Simulation summary

We ran optB88-vdW//rev-vdW-DF2 on chd adsorbed on Mo(110) precovered with 10.7 O per nm² (1.12 nm² cell, chd: 1,3-cyclohexadiene) (remark: the same calculation in rev-vdW-DF2 missed its lab check on clean surfaces; the layer rearranges into a higher form than its reference, and a lower one may exist; the layer has a lower arrangement that the search missed) and found that its adsorbate binding energy (negative = attractive) is -1.96 eV and its change in adsorbate binding energy from the clean surface (positive = weakened, negative = strengthened) is 0.49 eV.
When Mg substituting for Hf adjacent to interstitial H in ferroelectric orthorhombic HfO2 (charge -1, C1 symmetry, local vibrational mode: the highest of 2, mainly a stretch of O-H) is calculated with DFT (r2SCAN), the mode kinetic energy fraction on the defect H is 0.94 and the fraction of the mode's kinetic energy on one O atom 0.97 Å from the defect H atom is 0.06.
When the aqueous cleavage of the Ti-N bond of TiF3-NH2 (a cluster model of the oxidised surface of a nitride of Ti) by acid hydrolysis with H3O⁺ (3 further explicit waters, etchant at 1 mol/L, hydrolysis) is calculated with r2SCAN-D4/SMD//B3LYP-D4 (remark: this method missed its lab check; the change with temperature is unreliable; the metal has fewer neighbors than in many solids, so may react far more easily than its film; the metal may hold too few waters; ωB97M-V's barriers on metals are below measured ones), the log10 of the Eyring rate constant per bond (s⁻¹) at 80 °C and 1 M etchant is 3.4 and the log10 of the Eyring rate constant per bond (s⁻¹) at 160 °C and 1 M etchant is 5.3.
We ran ωB97M-V//r2SCAN+rVV10 on the reaction Ni* + F* + H2(g) → NiH* + HF(g) at a top Ni atom (originally bonded to 5 F) on NiF2(110) slab (1.20 nm² cell) (remark: not checked against measurements) and found that its reaction energy of ligand uptake is 1.21 eV.
We ran r2SCAN+rVV10 on aniline adsorbed on hydroxylated tetragonal SrTiO3(001), SrO-ended, with 3.3 OH that bridge two Sr and 3.3 lattice OH per nm² (coverage 0.83 per nm², intact) (remark: the real surface's reconstruction is left out; the surface is metastable, as it has a lower form; a bond of the surface opens) and found that its shortest bond length between an N atom of the adsorbate and an Sr atom of the surface is 2.85 angstrom, its shortest H···O hydrogen-bond distance (adsorbate N-H donor) is 1.98 angstrom, its largest-magnitude change in N-H bond length on adsorption (signed) is 0.021 angstrom and its largest-magnitude change in C-N bond length on adsorption (signed) is 0.014 angstrom.
We ran harmonic transition-state theory on rev-vdW-DF2 on the reaction Zr(CH3C(CH2)CH3)I3* → ZrI3* + CH3C(CH2)CH3* on Al-terminated D023-ZrAl3(110) (remark: this method missed its lab check on barriers; only an estimate, as no saddle converged) and found that its log10 of the forward rate constant in s⁻¹ at 200 °C is 3.9, its log10 of the forward rate constant in s⁻¹ at 300 °C is 5.8, its log10 of the forward rate constant in s⁻¹ at 400 °C is 7.2 and its log10 of the reverse reaction rate per site in s⁻¹ at unit coverages and 300 °C is 7.4.
When an O atom (neighbours Ga at 1.81 Å (which has 4 O), Zn at 1.91 Å (4 O), Zn at 1.96 Å (4 O); 2.28 Å from the defect) at an O vacancy (charge +2; the missing O was bonded to 2 Ga and 1 Zn; nearest metals Ga at 2.0 Å, Ga at 2.1 Å, Zn at 2.1 Å, Ga at 2.2 Å and Ga at 3.2 Å) in a-GaZnO (Ga:Zn = 1:1) (1 eV broadening, energy scale calibrated to ZnO's measured peak) is calculated with r2SCAN with a full core hole (remark: such values missed their lab check; a learned potential made the glass; includes a lasting rearrangement of the glass), the O K-edge XANES onset energy at σ = 0.25 Mb is 531.99 eV, the normalized first moment of the O K-edge XAS spectrum over 528–548 eV is 538.67 eV, the O K-edge NEXAFS peak position (1st of 2) is 535.9 eV and the O K-edge photoabsorption peak location (no. 2 of 2) is 542.7 eV.
When the reaction RuCp2* → Ru(Cp)* + (Cp)* on Ru(0001) precovered with 3.8 CO per nm² (1.59 nm² cell) is calculated with rev-vdW-DF2 (remark: this method missed its lab check on clean surfaces' barriers; any barrier to entering the layer is left out; the saddle is mainly another motion than the bond's breaking), the E_a,app (from the gas-phase reactant) is -0.12 eV.